First-principles data

At the ωB97M-V//ωB97X-D3(BJ) level, gaseous RuI4⁺ (cation of: ruthenium tetraiodide) shows a ground-state 2S + 1 value of 2. According to r2SCAN+rVV10, polar orthorhombic (Pca21) HfO2 with Pb on 6.25% of the cation sites and compensating vacancies on 3.12% of the O sites (stress-free, one quasi-random Hf30Pb2O62 cell, uniform polarization reversal with the polar and spacer layers swapping roles) (remark: this method missed its lab check; real films switch at far lower fields) has an intrinsic coercive field from max. dE/dP along the path, forward switching of 13.5 MV/cm and an intrinsic coercive field from the maximum slope of the switching path, backward of 6.0 MV/cm. At the r2SCAN molecular dynamics level, the recoil ejection of SiH from the surface of (100)-oriented Si0.5Ge0.5 (2×1 surface reconstruction, termination of 1 H/dimer atom) (1.22 nm² cell, 0 K, initial velocity along the outward normal given to the whole SiH unit, which is anchored by 3 Si-Ge bonds and whose Si sits 1.47 Å below the top atom) (remark: not checked against measurements) shows an estimated asymptotic outward kinetic energy of SiH for an initial recoil energy of 8.318 eV of 0.21 eV, an estimated asymptotic outward kinetic energy of SiH for an initial recoil energy of 8.674 eV of 0.85 eV and an estimated asymptotic outward kinetic energy of SiH for an initial recoil energy of 9.422 eV of 1.99 eV. According to PBEsol ΔSCF on r2SCAN+rVV10 geometries, a Si atom (in ClH2OSi; bonded to H, O and Cl, and to O of the surface) of the adsorbed product of the step O-SiHCl2* + H2O → O-SiHCl(OH)* + HCl (earlier: SiHCl3 binds at O-H and loses Cl as HCl) on (101) face of alpha-cristobalite SiO2 carrying 4.9 hydroxyls per square nanometre as single silanols (adsorbed at a surface density of 0.61 × 10¹⁴ per cm²) (remark: its lab check passed, but had no case like this; the product may have lower forms) has a Si 2p3/2 binding energy (referenced to the vacuum level of the adsorbate-free surface, calibrated to one measured line) of 108.31 eV and a binding energy offset of the silicon 2p3/2 photoemission peak from the substrate's own peak of -0.09 eV. According to RPBE at r2SCAN's lattice, a Ta–H defect pair (Ta(Hf)–H(i)) in ordered Hf0.5Zr0.5O2 (#7) (polar orthorhombic phase, Hf and Zr in alternate (001) planes, charge 0, C1 symmetry, local vibrational mode: the highest of 3, mainly a stretch of Ta-H) has a mode frequency (harmonic) of 1732 cm-1. At the r2SCAN+rVV10 level, carbon-doped Hf0.5Zr0.5O2 in the polar Pca2_1 phase, C on 6.25% of cation sites (relaxed lattice parameters and positions (zero stress), one Hf15Zr15C2O64 SQS, no configurational averaging) (remark: not checked against measurements) shows a Hill bulk modulus, BH of 204 GPa and a shear modulus G (VRH) of 99 GPa. According to HSE06, Sb at the B position in zinc blende BP (remark: this charge state isn't settled) has a nearest-neighbour Sb–P distance, charge state 0 of 2.35 Å and a Sb off-site displacement, q = 0 of 0.25 Å. At the PBE0-D3(BJ) level, the gas-phase reaction WCl5 + NH3 → WCl4(NH2) + HCl (remark: spin-orbit coupling is treated only roughly) shows a magnitude of the imaginary vibrational frequency at the first-order saddle point of 302 cm-1, a N-H distance of the breaking bond at the TS of 1.602 Å, a W-Cl distance of the breaking bond at the TS of 2.908 Å, a d(Cl-H) of the forming bond in the transition state of 1.374 Å and a d(W-N) of the forming bond in the transition state of 1.994 Å. According to ωB97M-V//ωB97X-D3(BJ), the electron-induced loss of a singly charged iodine cation from gas-phase PH2I leaving neutral PH2 and 2 free electrons (remark: not checked against measurements) has a thermochemical reaction threshold ΔE(0 K) of 12.42 eV. Measurements on PdAl (Pm-3m) find a = 3.053 Å (B2, high-temperature phase, 560-700 C). At the PBEsol level, B2 PdAl (#221) shows a unit cell dimension a of 3.0425 Å. At the B3LYP-D4/C-PCM level, V–O bond cleavage in VO(OH)2-OVO(OH)2 (a cluster model of V2O5) by HCl in aqueous solution (reactants plus 3 explicit H2O, preformed etchant complex conc. 1 M, incoming group attaches to the metal first) (remark: this method missed its lab check; the metal has fewer neighbors than in many solids, so may react far more easily than its film; the metal may hold too few waters; ωB97M-V's barriers on metals are below measured ones; forms with a further bridge, which can be much lower, were left out) shows a ΔG at 25 °C from the lower to the upper of the two points defining the ωB97M-V barrier of 56.0 kJ mol⁻¹. According to transition-state theory on optB88-vdW//r2SCAN+rVV10, H2O adsorbed on a full inhibitor layer of hexafluoroacetylacetone (enol) (bound by Hhfac → C5HO2F6* + ½ H2; 2.7 per nm²) on bare Cu(111) surface (cell footprint 1.48 nm²) (remark: r2SCAN+rVV10 missed its lab check on layers' densities and losses; includes a rearrangement of the surface) has an activation energy for molecular desorption from the Arrhenius equation at 250 °C of 0.43 eV, a log10 of the rate constant for non-dissociative desorption in s⁻¹ at 150 °C of 12.0 and a log10 of the rate constant for non-dissociative desorption in s⁻¹ at 250 °C of 13.0.